formula; case; method; remark; C_Q(¹⁷O) [MHz]
amorphous InGaZnO4; "O atom (bonded to 2 In and 1 Ga; 2.81 Å from the defect) at interstitial H (charge +1; as a hydroxyl; nearest metals Zn at 2.3 Å, Zn at 2.3 Å, Zn at 2.5 Å, In at 2.6 Å and Ga at 2.9 Å)"; HSE06 on r2SCAN geometries; "such values missed their lab check; a learned potential made the glass"; 4.80